Compound  Space group  Case  Functional  Remark  ¹⁷⁷Hf isotropic hyperfine parameter a_iso [MHz]  ¹⁷⁷Hf anisotropic hyperfine parameter b (A∥ = a + 2b) [MHz]
orthorhombic HfO2  Pca21  H_{i}–Sc_{Hf}, charge -1, spin 1/2, about C1 symmetry, nucleus: Hf with 7 O at 2.05 to 2.30 Å and 1 H at 2.32 Å, 2.32 Å from the atom with the most spin  DD-PBE0 on HSE06 geometries  hardly checked against measurements for such a metal; this charge is never the stable one; the electron may be partly the host's own; the orbital term is left out, and may be large; the isotropic part lacks core polarization  -8.94  3.11